First-principles data

compound, symmetry, functional, shortest Au–X distance (X any atom) [Å]
Au2GeSe3, Cc, PBEsol, 2.477